Computed values

We ran DFT-PBEsol on MoW in #65 and found that its volume per atom is 16 Å^3/atom. When the RhF₃(112̄0) surface in #167 (7.3 Å film) is calculated with DFT-PBEsol, the vacuum work function is 6.9 eV. We ran DFT-PBE on the MnP-type ZrTe(100) surface (14.8 Å film) and found that its DOS within ~0.2 eV of E_F is 0.787 states/eV per atom. When Pt₃Se₄Te₂ in #156 is calculated with DFT-PBE, the DOS within ~0.2 eV of E_F is 0.304 states/eV per atom. We ran DFT-PBEsol on the (0001) surface of Pt2Bi3Sb in R-3 (7.9 Å film) and found that its surface formation energy is 0.6 J/m². We ran DFT-PBE on the PtZnAs₂(112̄0) surface in #160 (4.0 Å film) and found that its conduction band minimum below the vacuum level is 4.5 eV. We ran PBE+D3(BJ) on a neutral Ti interstitial in TiS2 in P-3m1 (27-atom cell) and found that its DOS within ~0.4 eV of E_F is 0.398 states/eV per atom. When substitutional scandium on the zirconium site in ZrHfN₂ in #164 (1 in 8) is calculated with LAK, the DOS within ~0.4 eV of E_F is 0.229 states/eV per atom.